Simulation summary

According to r2SCAN+rVV10 on rescaled r2SCAN geometries, the bound Br–vacancy pair, with the vacancy on the Ta site, in tantalum nitride (TaN) (P-62m) (most favorable of the nonequivalent Ta sites, Br surrounded by 6 N and 1 Ta, counting the cost of creating the vacancy, Br supplied by HBr with H2 evolution, Ta chemical potential from its elemental phase) (remark: not checked against measurements) has an energy of solution ΔE_sol (ZPE not included) of 7.69 eV and a solution energy with zero-point vibrational energy (ZPVE) evaluated at the r2SCAN level of 7.70 eV.
At the ωB97X-D3(BJ) level, the transition state of the gas-phase protolysis ScCp2Cl + HCl → ScCpCl2 + CpH (reaction path with 2S+1 = 1) shows a breaking Sc–C bond length of 2.52 Å, a Sc-C Mayer bond order (breaking bond) of 1.38, a breaking H–Cl bond length of 1.53 Å, a H-Cl Mayer bond order (breaking bond) of 0.50, a distance between the Sc and Cl atoms of the bond being made of 2.58 Å and a Mayer's bond order for the nascent scandium-chlorine bond of 0.55.
At the DFT (r2SCAN) level, a Zn atom (bonded to 4 O; 3.63 Å from the defect) at an O vacancy with one H 2.9 Å away (charge -1; as H on metal; the missing O was bonded to 4 Zn; the metals nearest to the vacant site are Zn at 1.1 Å, Zn at 1.6 Å, Zn at 2.2 Å, Zn at 3.2 Å and Zn at 3.3 Å) in amorphous In-Ga-Zn oxide (In:Ga:Zn = 1:1:4) (remark: not checked against measurements; a learned potential made the glass; metals trap two of the electrons, and in HSE06 such forms are almost never as stable as charge +1; includes a lasting rearrangement of the glass; without the cell's charged background, about 0.2 eV higher per unit of positive charge; with the core hole its sign may differ) shows a Zn 1s binding energy shift without final-state effects, relative to the Zn average in the defect-free film of -0.25 eV and a ΔEB(Zn 1s, initial state) with respect to the same site in the defect-free cell of -0.13 eV.
At the LAK on r2SCAN geometries level, an O atom (bonded to 2 Ga and 1 Zn; 3.43 Å from the defect) at interstitial H (charge +1; as a hydroxyl; nearest metals Ga at 2.4 Å, Zn at 2.4 Å, Ga at 2.6 Å, Ga at 3.1 Å and Ga at 3.3 Å) in amorphous Ga-Zn-O with Ga:Zn = 2:1 (remark: such values missed their lab check; a learned potential made the glass) shows a C_Q(¹⁷O) of 5.00 MHz.
At the optB88-vdW//rev-vdW-DF2 level, HF on Si-terminated NbSi2(10-12) with 16.3 F atoms per nm² preadsorbed (surface cell area 1.53 nm²) (remark: the same calculation in rev-vdW-DF2 missed its lab check on clean surfaces; the surface itself rearranges; the layer has a lower arrangement that the search missed; may include a further rebuilding of the surface) shows a binding energy to the surface (negative if bound) of -0.30 eV and a coverage-induced change in adsorption energy from the clean surface (positive if weaker) of -0.07 eV.
At the PBEsol on HSE06 geometries level, iron at an interstitial site in diamond-cubic Ge (at the measured lattice, charge +1, spin 3/2, about C3v symmetry, nucleus: Ge with 4 Ge at 2.45 to 2.52 Å and 1 Fe at 2.52 Å, 2.52 Å from the atom with the most spin, mean of 3 alike) (remark: the isotropic part lacks core polarization) shows an isotropic ⁷³Ge hyperfine constant of 0.52 MHz and a ⁷³Ge axial hyperfine parameter b (defined by A∥ = a + 2b) of 0.67 MHz.
At the PBEsol at r2SCAN's lattice level, the complex formed by an aluminum substitutional on zinc and hydrogen at an interstitial site in zinc telluride (ZnTe) (F-43m) (charge 0, C3v symmetry, local vibrational mode: the highest of 3, mainly a stretch of Al-H) shows a vibrational wavenumber in the harmonic approximation using a cell with 64 sites and a single k point of 1659 1/cm.
At the ωB97M-V//ωB97X-D3(BJ) level, the formation of Pt(SiHCl2)Cl(CO)2 from PtCl2(CO)2 and SiHCl via gas-phase insertion (remark: this method missed its lab check on transition metals' reaction enthalpies) shows a 298 K reaction enthalpy of -312.8 kJ mol⁻¹, a ΔrG(100 °C, 1 bar) of -252.0 kJ mol⁻¹, a ΔrG(200 °C, 1 bar) of -234.9 kJ mol⁻¹, a ΔrG(300 °C, 1 bar) of -217.8 kJ mol⁻¹ and a ΔrG(400 °C, 1 bar) of -200.8 kJ mol⁻¹.